## SnPtSe4 in C2/m, no. 12, two-dimensional structure, 1-layer-thick film
MS2 results
hole mass (harmonic mean over directions): 0.437 m_e